DFT results

Formula & Theory & Remark & Result \\
\hline
Ti(0001) on top of AlF$_{3}$(01-12) & r²SCAN+rVV10 & this method failed a lab check: work of separation & work of separation 1.39 J/m² \\
Ba$_{3}$MgNb$_{2}$O$_{9}$(11-20) on top of InP(110) & r²SCAN+rVV10 & - & work of separation 0.97 J/m²; shortest distance across 2.18 Å; interface dipole -1.31 eV \\
interface between Ir(111) and TiO2-terminated SrTiO$_{3}$(001) & r²SCAN+rVV10 & - & spacing 2.15 Å \\
Ni(001) on MgCO3(10−14) (calcite structure) & r²SCAN+rVV10 & this method failed a lab check: a work of adhesion's change between two substrates & work of separation 0.73 J/m²; work of adhesion (at most twice the metal's surface energy) 0.73 J/m²; contact angle 138 degrees \\
Nd$_{2}$O$_{2}$Se(0001) on top of Bi$_{2}$Te$_{2}$Se(0001) & r²SCAN+rVV10 & - & work of separation 0.30 J/m²; shortest distance across 3.17 Å; interface dipole 0.00 eV \\
Rb$_{2}$PtS$_{2}$(011) with a NiAs(10-11) overlayer & r²SCAN+rVV10 with HSE06 band edges & this method failed a lab check: a barrier's change between two metals on one substrate & electron barrier 1.30 eV; hole barrier 1.11 eV \\
ZrNi2Ga on BP(001) & DFT (r2SCAN) & - & interface energy 0.65 J/m² \\
Y3Si5 on InGaP2(110) & DFT (r2SCAN) & - & interface energy -0.18 J/m² \\
Cu host with Li solute at T = 800 K & DFT (r2SCAN) & - & free energy of segregation to grain boundaries -0.248 eV; segregation energy at the deepest site -0.238 eV; volume added per dissolved atom 0.374 Å³ \\
c-BN(001) covered by RuO$_{2}$ & DFT (r2SCAN) & - & interface energy -1.36 J/m² \\
LaVO$_{4}$(010)/InSe(0001) (P-6m2) interface & r²SCAN+rVV10 with HSE06 band edges & - & valence offset (film less substrate) -2.38 eV; conduction offset (film less substrate) 1.64 eV \\
Ga(100) on top of BP(110) & r²SCAN+rVV10 & - & shortest distance across 2.13 Å; interface dipole -1.07 eV \\
amorphous Y$_{0.7}$La$_{0.3}$O$_{1.5}$/4H-SiC interface & DFT (r2SCAN) & a learned potential made the glass & insulator density 5.296 g/cm³; insulator's optical permittivity 3.873 \\
NaNbO$_{3}$/Sr$_{0.5}$Pb$_{0.5}$Hf$_{0.5}$Ti$_{0.5}$O$_{3}$ on a (001) SrTiO$_{3}$ substrate & a dielectric-dependent hybrid + spin-orbit coupling & - & hole barrier from the first layer into the second -1.138 eV; calculated first layer's gap 3.481 eV; calculated second layer's gap 3.354 eV \\
TiAl(101) on top of Al(111) & r²SCAN+rVV10 & - & work of separation 3.22 J/m²; shortest distance across 2.77 Å; contact potential 0.31 eV \\
β-Ga0.75Al1.25O3/β-Ga1.25Al0.75O3 on a (001) β-Ga1.25Al0.75O3 substrate & a dielectric-dependent hybrid + spin-orbit coupling & this method failed a lab check: barrier for holes & hole barrier from the first layer into the second -0.152 eV \\
KTaO$_{3}$/K$_{0.5}$Na$_{0.5}$Ta$_{0.75}$Nb$_{0.25}$O$_{3}$ on a (001) SrTiO$_{3}$ substrate & a dielectric-dependent hybrid + spin-orbit coupling & - & hole barrier from the first layer into the second -0.078 eV; calculated first layer's gap 3.854 eV; calculated second layer's gap 3.713 eV \\
CdZnTe$_{2}$(100) [zincblende (110)] on top of BaH$_{2}$(001) & r²SCAN+rVV10 & - & work of separation 0.71 J/m²; shortest distance across 1.83 Å; interface dipole 2.16 eV \\
TiN(001) on WB(112) (α-MoB structure) & r²SCAN+rVV10 & - & work of separation 2.08 J/m²; work of adhesion (at most twice the metal's surface energy) 2.08 J/m²; contact angle 80 degrees; spacing 2.14 Å \\
Tl$_{3}$Ag/amorphous Al$_{2}$O$_{3}$ interface & r²SCAN with HSE06 band edges & a learned potential made the glass; doubtful & hole barrier 4.458 eV \\
ferroelectric orthorhombic HfO$_{2}$(100) with a Zr(10-10) overlayer & r²SCAN+rVV10 with HSE06 band edges & this method failed a lab check: a barrier's change between two metals on one substrate & electron barrier 1.49 eV; hole barrier 4.55 eV \\
Rh(111) on top of CaGa$_{4}$O$_{7}$(100) & r²SCAN+rVV10 & - & shortest distance across 2.04 Å; interface dipole -0.48 eV \\
RuAl(110) on top of GdAlO$_{3}$(100) & r²SCAN+rVV10 & this method failed a lab check: work of separation & work of separation 1.70 J/m² \\
AgInS$_{2}$(101) with a MgB$_{2}$(10-10) overlayer & r²SCAN+rVV10 with HSE06 band edges & this method failed a lab check: a barrier's change between two metals on one substrate & electron barrier -0.17 eV; hole barrier 1.62 eV \\